Compound, Space group, Case, Functional, Remark, Result
polar orthorhombic hafnia, "Pca21, #29", "Al(Hf)-Va(O) pair, charge +2, spin 1/2, on the O site with 4 Hf at a mean 2.18 Å, about C1 symmetry, nucleus: Hf with 7 O at 2.05 to 2.28 Å, 3.7 Å from the atom with the most spin", HSE06 hybrid DFT, the electron may be partly the host's own; the isotropic part lacks core polarization, ¹⁷⁷Hf A-tensor eigenvalue of smallest magnitude -5.89 MHz; principal component of A(¹⁷⁷Hf) with the second-largest magnitude -6.54 MHz; ¹⁷⁷Hf HFC principal value Aii (greatest in magnitude) -6.66 MHz
H2O + I → HI + OH reaction with all species adsorbed on Pt(111), -, -, rev-vdW-DF2, not checked against measurements, ΔEr (each adsorbed species calculated separately) 2.19 eV
amorphous phase of In-Ga-Zn-O with 10:1:1 cation stoichiometry, -, "Ga atom (bonded to 4 O; 3.36 Å from the defect) at interstitial H (charge +1; as a hydroxyl; nearest metals Zn at 2.5 Å, In at 2.7 Å, In at 2.8 Å, In at 2.8 Å and In at 3.4 Å)", r2SCAN meta-GGA, "not checked against measurements; a learned potential made the glass; without the cell's charged background, about 0.2 eV higher per unit of positive charge; with the core hole its sign may differ", "initial-state gallium 1s core-electron binding energy minus its mean value in the film without defects -0.14 eV; Ga 1s binding energy shift in the initial-state approximation, relative to the same atom without the defect 0.14 eV"
cubic gallium(III) arsenide, -, "Ga(As)-Ga(As) pair, charge +1, spin 1/2, about Cs symmetry, nucleus: Ga with 3 As at 2.45 to 2.54 Å and 1 Ga at 2.56 Å, 5.14 Å from the atom with the most spin", r²SCAN on HSE06 geometries, the ground state is unsure, net spin within the atom's Voronoi cell -0.008 electrons